Calculated properties

Compound  Space group  System  Functional  Result
GaAg$_2$YSi  Cmcm  -  LDA  DOS near E$_F$ (about ±0.4 eV) 0.346 states/eV per atom
Sn$_2$Pb$_2$SeS$_2$Te  Pmmm  -  optB86b-vdW  heat of formation -0.50 eV/atom
PdYLiSi  F$\bar{4}$3m  -  LDA  lowest optical phonon frequency at Γ (imaginary shown as negative) 165.4 1/cm
CdKClBr$_2$  P2$_1$/m  -  r²SCAN  electron band mass 0.41 m_e
CuRuRhTa  F$\bar{4}$3m  -  AM05  atomic volume 13.9 A^3/atom
KLi2BiS4  I-42m  -  SevenNet-0 (machine-learned potential)  incompressibility 24 GPa
SnSi$_3$  R$\bar{3}$m  (0001)-plane biaxial strain: -3%  r²SCAN  lowest optical phonon frequency at Γ (imaginary shown as negative) 51.29 1/cm
TaNbMo10  C2/m  -  HSE06  heat of formation -0.08 eV/atom